Formula & Space group & Method & E_b (lowest direct exciton) [eV] & E_opt (first bright exciton) [eV] & n(589 nm) with excitonic effects \\
\hline
Rb2LiGaF6 & Fm-3m & HSE06+BSE & 2.060 & 7.266 & 1.550 \\